Task: estimate the r²SCAN result for AlZnCa$_2$ (space group P4/mmm, no. 123).
Answer: volume-specific absorption cross-section σ$_{abs}$/V of a small sphere in H₂O (400–700 nm) 23 μm²/μm³ and volume-specific absorption cross-section σ$_{abs}$/V of a small sphere in H₂O (700–1350 nm) 8.5 μm²/μm³

Q: What does r²SCAN give for Cu$_2$Sr$_2$Ba (space group P4/mbm, no. 127)?
A: The mean atomic volume is 33 A^3/atom.

Task: estimate the HSE result for VPu$_2$Cl$_8$ (space group C2/m, no. 12).
Answer: largest absolute integrated magnetization in any Pu atomic sphere 4.70 μB and largest absolute integrated magnetization in any V atomic sphere 2.51 μB

Task: estimate the r2SCAN+U result for CuCrW2O8 (space group C2/c).
Answer: enthalpy of formation -2.0 eV per atom

Task: estimate the r²SCAN result for CsCrUO$_6$(OH)·H$_2$O (space group P2$_1$/c, no. 14).
Answer: energy separation between the two highest valence bands 0.00 eV

Q: What does r²SCAN give for SnO$_4$Se (space group Ima2, no. 46)?
A: The c-axis hole mass m$_h$,c is 0.96 mₑ, the m$_h$* along a is 2.7 mₑ and the hole effective mass along [010] is 17 mₑ.

Q: What does HSE give for Pb$_2$SeI$_2$ (space group R$\bar{3}$m, no. 166)?
A: The calculated band gap is 1.9 eV.

Q: What does r²SCAN give for NbON (space group P2$_1$/m, no. 11)?
A: The effective mass of electrons is 0.64 mₑ.

Q: What does r2SCAN+rVV10 give for C$_{15}$H$_{15}$F$_3$O (space group P2$_1$, no. 4)?
A: The average Bader volume of C is 9.8 Å³, the average Bader volume of H is 6.6 Å³, the average Bader volume of O is 14.3 Å³ and the average Bader volume of F is 15.4 Å³.

Q: What does r²SCAN give for NiHfSb (space group P$\bar{6}$m2, no. 187)?
A: The ε″ (interband, 0.5 eV) is 6.9, the ε″ (interband, 0.75 eV) is 17, the ε″ (interband, 1 eV) is 14, the ε″ (interband, 1.25 eV) is 19, the ε″ (interband, 1.5 eV) is 17 and the ε″ (interband, 2 eV) is 15.

Q: What does r²SCAN give for GaSc$_3$S (space group Pnma, no. 62)?
A: The occupation n_3p per S atom is 4.6 and the occupied S 3p band centre relative to E$_F$ is -5.49 eV.

Q: What does r2SCAN+U+rVV10 give for VSn$_2$NaCl$_8$ (space group P2/m, no. 10)?
A: The absolute value of the spin moment μ$_S$ at the V site (SOC included) is 1.74 μB.